Calculated properties

Within PET-MAD-S 1.6 (machine-learned potential), Sr6SeSTe4 in C2/m is found to have a ΔEf of -2.2 eV per atom.
Within DFT (LDA), PbSi4C3Ge2 in Cm, no. 8 (remark: doubtful: it includes the strain energy of another functional's geometry) is found to have a ΔEf of 0.4 eV per atom.
Within DFT (LDA), HfTi3S3Se5 in Pm, no. 6 (remark: doubtful: it includes the strain energy of another functional's geometry) is found to have a ΔEf of -1.3 eV per atom.
Within r²SCAN+D3(BJ), RuIr2CuAl4 in P4mm is found to have a ΔEf of -0.8 eV per atom.
MgHg2Zn2Te5 in I-4m2, no. 119 was studied in PET-MAD-S 1.6 (machine-learned potential), where its ΔEf equals -0.5 eV per atom.
Ta2RuCu in Cmmm, no. 65 was studied in DFT-r2SCAN, where its ΔEf equals -0.1 eV per atom.
Within DFT-r2SCAN, Ti3Cu4Ge2 in P-62m, no. 189 is found to have a ΔEf of -0.4 eV per atom.
Within r²SCAN+rVV10, MgPd2Ga in P4/mmm, no. 123 (remark: doubtful: it includes the strain energy of another functional's geometry) is found to have a ΔEf of -0.7 eV per atom.
Within DFT-r2SCAN, Hf2Zr3Ga in P4/mmm is found to have a ΔEf of -0.2 eV per atom.
LiAgTaNbO6 in R3, no. 146 was studied in DFT-r2SCAN, where its ΔEf equals -2.5 eV per atom.
Within WC, RbMgH2F in P4/mmm is found to have a ΔEf of -1.4 eV per atom.
Zr2PdCu3Al2 in P3m1, no. 156 was studied in DFT-HSE06, where its ΔEf equals -0.5 eV per atom.